First-principles data

formula & case & method & remark & isotropic hyperfine coupling constant of ¹⁷⁷Hf [MHz] & ¹⁷⁷Hf anisotropic hyperfine parameter b (A∥ = a + 2b) [MHz] \\
\hline
m-HfO₂ & lanthanum incorporated on the hafnium sublattice paired with tungsten incorporated on the hafnium sublattice (La_Hf–W_Hf), charge +2, spin 1/2, about C1 symmetry, nucleus: Hf with 7 O at 2.00 to 2.57 Å, 2.19 Å from the atom with the most spin & PBEsol on HSE06 geometries & the isotropic part lacks core polarization & -17.4 & 1.12 \\